Calculations on the band of the Si-Si stretch of SiH2 bonded to Cl and Si (mixed with the motion of the slab's own bonds; one mode per cell) at the reacting site after the step SiH3Cl(g) → SiH2Cl* + H* (at the two atoms of one dimer (bare Si and bare Si)) on Si(001)-2×1 surface without adsorbates (cell area 2.4 nm²) with rev-vdW-DF2 (remark: the product may have lower forms) yield a harmonic normal-mode frequency of 442 cm^-1. Calculations on perovskite-type BaTiO3 co-doped on the Ti sublattice with 1 Al and 1 Ta per 8 formula units (most stable ordering identified (Cm), optimized at zero stress) with DD-PBE0 on r2SCAN+rVV10 geometries (remark: not checked against measurements) yield a calculated bandgap energy of 3.52 eV. Calculations on wurtzite Ga0.75Sc0.25N containing 4.17 at.% boron relative to total cations (zero external stress, single Ga34Sc12B2N48 SQS cell, lowest-lying free (unconstrained) switching path found, 48-f.u. cell) with r2SCAN+rVV10 (remark: not checked against measurements) yield a transition-state energy for polarization switching, relative to the initial polar state of 87.3 meV per formula unit. With r2SCAN, we obtain for C on O's site next to Ti on Hf's site in monoclinic HfO2 in P21/c (in its lowest form at each charge) (remark: not checked against measurements) a min eig(P_ij), elastic dipole tensor, q = -2, E_F − E_VBM = 0 (positive for expansion) of -2.8 eV, a P_2 (principal elastic dipole components ordered P_1 ≤ P_2 ≤ P_3, positive = expansive), q = -2, E_F = E_VBM of 2.7 eV and a maximum principal elastic dipole, charge -2, E_F − E_VBM = 0 (positive for expansion) of 9.1 eV. Calculations on single Ga atom on freestanding graphene with a divacancy whose 4 edge carbons each bind a single H with RPBE on r2SCAN+rVV10 geometries (remark: the same calculation in r2SCAN+rVV10 missed its lab check) yield a binding energy at the global-minimum site with respect to the free atom, positive if bound of 0.55 eV, a saddle-point energy for permeation relative to the free atom of 1.25 eV, a ΔE at the most stable site, relative to an adatom on the defect-free sheet of -0.07 eV and an energy of the penetration transition state referenced to the adatom on the pristine sheet of 1.73 eV. With r2SCAN, we obtain for a free-standing 1.87 nm thick (101) film of CuAl2 in I4/mcm (30-atomic-layer slab, Al-terminated on both sides, unrelaxed spacing of 0.34 Å to the subsurface Cu layer) a DOS at E_F of 0.336 states/(eV atom). With r2SCAN+rVV10, we obtain for BuOH adsorbed on α-cristobalite SiO2(101) with 2.4 OSiMe3 and 2.4 OH per nm² (intact molecule, surface coverage 0.61 nm^-2) (remark: one of several forms of this termination) a q_ads (Bader, net) of 0.02 e and a shift in the local vacuum level above the surface upon adsorption of -0.04 eV. With harmonic transition-state theory on optB88-vdW//rev-vdW-DF2, we obtain for the surface reaction CH2CHC(O)CHCCHC_ads → CHCHC(O)CHCCHC_ads + H_ads on single-crystal Ni(111) (remark: the same calculation in rev-vdW-DF2 missed its lab check on barriers) a log10 of the rate constant of the forward reaction in s⁻¹ at 200 °C of 4.0, a log10 of the rate constant of the forward reaction in s⁻¹ at 300 °C of 5.6, a log10 of the rate constant of the forward reaction in s⁻¹ at 400 °C of 6.7 and a common logarithm of the rate constant of the back reaction in s⁻¹ per site, at 300 °C and unit coverages of 6.5. With transition-state theory on ωB97M(2)//PBE0-D3(BJ), we obtain for the gas-phase reaction Nb(NtBu)(NEt2)3 + H2 → Nb(NtBu)H(NEt2)2 + HNEt2 (remark: not checked against measurements) a log10 of the pseudo-first-order rate constant in s⁻¹ at 100 Pa of co-reactant and 200 °C of -9.5, a log10 of the pseudo-first-order rate constant in s⁻¹ at 100 Pa of co-reactant and 300 °C of -7.3 and a log10 of the pseudo-first-order rate constant in s⁻¹ at 100 Pa of co-reactant and 400 °C of -5.7. With transition-state theory on r2SCAN+rVV10, we obtain for the reaction N-H* + WCl5 → N-WCl4* + HCl at a full inhibitor layer of acetylacetone (enol) (bound by Hacac + NH2* → C5H7O2* + NH3; 3.4 per nm²), less one molecule per cell, on a-Si3N4 with 4.3 NH2/nm² and 4.3 NH/nm² (1.16 nm² slab cell, gas phase at 10 Pa) (remark: not checked against measurements; from a constrained structure, not a true saddle; its edge-sharing tetrahedra may be unusually reactive; one patch of a glass that a learned potential made; the slab has a lower form; the true top may be higher; with estimated vibrations) an Arrhenius E_a of the reaction from the adsorbed state at 400 °C of 2.06 eV, a log10 of the prefactor of the reaction from the adsorbed state in s⁻¹ at 400 °C of 13.2, a log10 k_fwd (k_fwd in s⁻¹, adsorbed reactant) at 400 °C of -2.2 and a log10 of the reaction probability at 400 °C of -8.4. Calculations on polar o-ZrO2 with 6.25% of the cations replaced by Gd and 1.56% of the O sites left vacant as compensation (uniform switching through the tetragonal structure, (111) film, ε_biax = -2%, one quasirandom Zr30Gd2O63 cell) with r2SCAN (remark: not checked against measurements; the polar phase is strongly distorted) yield a transition-state energy for polarization switching, relative to the initial polar state of 28.4 meV per formula unit, an energy offset of the reversed-polarization state from the starting state, without dopant migration of 22.3 meV per formula unit and a spontaneous polarisation along c, taken as half the switched charge of 41.6 μC/cm2. Calculations on an O vacancy with added H near the interface of amorphous HfO2 on amorphous In2O3 (0.0 Å into the amorphous HfO2 from interface 1) with HISS (remark: one site in one model; a lower structure may be missing; the passivant doesn't stay bonded at the defect; includes a wider rearrangement of the stack; its depth differs with its charge; not checked against measurements) yield an energy required to remove the H atom to a free atom, with the Fermi level at the VBM of amorphous In2O3 of 6.52 eV, a hydrogen binding energy (positive when bound, relative to the free atom) for a midgap Fermi level in amorphous In2O3 of 5.04 eV and an E_b(H) at E_F = E_C of a-In2O3 (vs. free H atom, E_b > 0 means bound) of 3.55 eV. Calculations on Li2AgIn in F-43m ((111) top surface, current in that plane and perpendicular to [10-1], single crystal with fully diffuse surfaces) with r2SCAN + a Boltzmann size-effect model (remark: not checked against measurements; its bulk resistivity comes from a calculation that missed its lab check) yield a line resistivity at 295 K (5 nm CD, aspect ratio 1) of 26.3 μΩ·cm, a line resistivity at 295 K (10 nm CD, aspect ratio 1) of 17.0 μΩ·cm and a line resistivity at 295 K (20 nm CD, aspect ratio 1) of 12.3 μΩ·cm. With r2SCAN+rVV10, we obtain for a neutral Al atom on Ga's site in clean GaN (11-20) facet (1.14 nm² surface cell) a ⟨d(Al–host)⟩ for the bonds of Al in the top atomic layer of 1.81 Å, an average Al–host bond length for Al in the second atomic layer of 1.89 Å, an average aluminum–host bond length (aluminum in the third atomic layer) of 1.90 Å, a mean length of the Al atom's bonds to the host (in the fourth atomic layer) of 1.89 Å and a mean length of the Al atom's bonds to the host (in the fifth atomic layer) of 1.89 Å. With r2SCAN+rVV10//rev-vdW-DF2, we obtain for adsorbed AlCl2I on Al/Sc-terminated Al3Sc(111) (remark: the same calculation in rev-vdW-DF2 missed its lab check; some starts fell apart, so it may be short-lived) an adsorption energy E_ads (negative = bound) of -2.24 eV and an energy of formation from Al(s), HCl(g), HI(g) and H2(g) of -5.26 eV. With ωB97M-V//PBE0-D3(BJ), we obtain for the gas-phase reaction HfCl3(NHtBu) → HfCl3(NH2) + Me2C=CH2 (remark: not checked against measurements) a reaction enthalpy at 298 K of 74.6 kJ/mol, a G(products) − G(reactants) at 298 K and 1 bar of 15 kJ/mol, a G(products) − G(reactants) at 500 K and 1 bar of -27 kJ/mol and a G(products) − G(reactants) at 700 K and 1 bar of -70 kJ/mol. With r2SCAN+rVV10, we obtain for HF adsorbed on OH-terminated amorphous InGaZnO4 (6.9 OH nm⁻²) (coverage 0.86 per nm², reacted: split into F (on Ga) and H (on O), 1 F-H bond opened) (remark: not checked against measurements; one small patch, and a learned potential made the glass; the surface is metastable, as it has a lower form; other products may be lower) an adsorption energy of the reacted state relative to the gas-phase molecule (negative if exothermic) of -1.66 eV. Calculations on an isolated neutral Rb–Ir atom pair (spin treatment: unrestricted, state: lowest found) with scalar-relativistic r2SCAN yield a ⟨S²⟩ at 0.8 Å of 0.00, a ⟨S²⟩ at 0.9 Å of 0.00, a ⟨S²⟩ at 1 Å of 0.00, a ⟨S²⟩ at 1.1 Å of 0.00, a ⟨S²⟩ at 1.2 Å of 0.00 and a ⟨S²⟩ at 1.3 Å of 0.00. With rev-vdW-DF2, we obtain for nitrogen replacing one host atom in the outermost plane of the tungsten (110) surface (N moves off-site on relaxation) (remark: this method missed its lab check on pure metals; metastable, as the impurity lies lower away from the site) a ΔE_sub (N from NH3(g) − 3/2 H2(g), W to W(s)) of 0.67 eV and a solute segregation energy (zero at the corresponding site 4.4 Å deep, negative where this site is more stable) of -2.15 eV. With r2SCAN, we obtain for a defect pair of an interstitial O atom and a substitutional As atom in diamond-cubic Ge in Fd-3m (experimental lattice constants, q = +1) a q_Bader(Ge) for one atom 1.6 Å from the defect center of 0.70 e, a q_Bader(Ge) for one atom 2.7 Å from the defect center of 0.14 e, a q_Bader(Ge) for one atom 2.9 Å from the defect center of 0.12 e, a q_Bader(Ge) for one atom 3.2 Å from the defect center of 0.56 e, a q_Bader(Ge) for one atom 3.5 Å from the defect center of -0.02 e and a Ge Bader charge (mean of 2 atoms, 3.6 Å from defect centre) of 0.00 e. Calculations on the silylation channel of the gas-phase TaBr5 + SiH2Cl2 reaction leading to Ta(SiHCl2)Br4 + HBr with PW6B95-D3(BJ)//ωB97X-D3(BJ) (remark: not checked against measurements) yield a H(TS) − H(separated reactants) at 298 K on the singlet (S = 0) surface of 125.9 kJ/mol. With PBE0-D3(BJ)//ωB97X-D3(BJ), we obtain for the gas-phase dissociative ionization e⁻ + TiH(NHMe)3 → TiH(NHMe)2⁺ + NHMe + 2 e⁻ (remark: not checked against measurements) a thermochemical threshold E_th(0 K) of 9.99 eV. Calculations on a Ga atom (neighbours O at 1.84, 1.84, 1.85 and 1.85 Å; nearest metal Ga at 3.00 Å; 4.59 Å from the defect) at an O vacancy (charge +1; the missing O was bonded to 3 Ga; nearest metals Ga at 1.7 Å, Ga at 1.8 Å, Ga at 2.1 Å, Ga at 3.1 Å and Ga at 3.1 Å) in Ga2O3 in the amorphous state with r2SCAN (remark: a learned potential made the glass; this form is never the stable one in HSE06) yield a s-like net spin within the atom's PAW radius of 0.007 electrons, a p contribution to the atom's net spin in its projector augmented-wave (PAW) sphere of 0.004 electrons and a n_d↑ − n_d↓ in the atom's PAW sphere of 0.001 electrons. With DD-PBE0 on r2SCAN+rVV10 geometries, we obtain for BaSnO3 crystallized in a perovskite lattice (coherently strained (001) film, biaxial ε_∥ = -1%, P4/mmm symmetry) (remark: not checked against measurements; functionals give different space groups) a calculated bandgap energy of 3.12 eV. Calculations on magnesium atom replacing molybdenum in a free-standing 2H-MoTe2 monolayer with dielectric-dependent range-separated hybrid r2SCAN yield a charge state with the lowest formation energy at midgap E_F of -1 e, a most positive stable charge state of 1 e and a lowest stable charge state of -2 e. Calculations on the reaction CCHCHCCHCHCHCO* → CHCHCHCCHCHC* + CO* on Rh(211) with RPBE//rev-vdW-DF2 (remark: not checked against measurements) yield a reaction energy relative to isolated adsorbed species, without coadsorbate interactions of -1.25 eV. Calculations on a cyclopentadienyl (Cp) adlayer on Hf/N-terminated HfN(100) (surface cell area 1.03 nm²) with RPBE//rev-vdW-DF2 (remark: not checked against measurements; the program warned about an electronic state) yield an E_form per adsorbate (mean, 2.9 nm⁻², reference states CH4(g), H2(g)) of 5.97 eV and an E_form per adsorbate (mean, 3.9 nm⁻², reference states CH4(g), H2(g)) of 6.17 eV. Calculations on the gas-phase reaction SbH2(NEt2) → SbH2 + NEt2 with r2SCAN-D4//PBE0-D3(BJ) (remark: not checked against measurements) yield a bond dissociation enthalpy at 298 K of 172.9 kJ/mol. With HSE06-D3(BJ)//r2SCAN+rVV10, we obtain for a neutral Sb atom on Si's site in clean Si(001)-(2×1) under +1.5% biaxial strain (2.44 nm² surface cell) (remark: r2SCAN+rVV10 missed its lab check; its electronic state is in doubt) a layer-9-to-top-layer segregation energy, negative values favour segregation of -1.47 eV, an E_seg, 9th → 2nd layer (negative if favorable) of -0.43 eV, an E_seg(9→3), inter-row site, negative = favourable of -0.33 eV, a ΔE(9→3) under a dimer row, negative when favorable of -0.08 eV, a fourth-layer segregation energy between the dimer rows, referenced to the ninth layer, negative if favourable of -0.31 eV and a segregation energy to the 4th atomic layer from the 9th, under a dimer row (negative = energetically favored) of -0.24 eV. With PBE0-D3(BJ)//ωB97X-D3(BJ), we obtain for the gas-phase dissociative electron attachment e⁻ + ZnH(OMe) → Zn(OMe)⁻ + H (remark: not checked against measurements) a thermochemical threshold E_th(0 K) of 1.69 eV. Calculations on rutile TiO2 with 2 Ti replaced by In and 2 by Sb in a supercell of 8 formula units (most stable configuration found, cell and ions fully relaxed, C2/m symmetry) with r2SCAN+rVV10 (remark: not checked against measurements) yield an average Ti bond length of 1.963 Å, a minimum Ti bond distance d_min of 1.888 Å, an effective coordination number (ECN) of titanium of 5.8, a maximum deviation of titanium from its ideal crystallographic position of 0.07 Å, an average In bond length of 2.123 Å and a minimum In bond distance d_min of 2.122 Å. With r2SCAN-D4//PBE0-D3(BJ), we obtain for the gas-phase reaction ScI → Sc + I (remark: not checked against measurements; a ground state's spin is unsure) a bond dissociation enthalpy at 298 K of 329.6 kJ/mol.